Computed values

Formula; Symmetry; Case; Theory; Length of the most stretched Si–O bond at 0% compressive strain [Å]; Length of the most stretched Si–O bond at 0.8% compressive strain [Å]; Length of the most stretched Si–O bond at 2% compressive strain [Å]; Length of the most stretched Si–O bond at 4% compressive strain [Å]; Length of the most stretched Si–O bond at 6% compressive strain [Å]; Length of the most stretched Si–O bond at 8% compressive strain [Å]
SiO2; P3121; α-quartz structure, in compression along [0001], other stresses relaxed; DFT-r2SCAN; 1.613; 1.612; 1.612; 1.611; 1.610; 1.609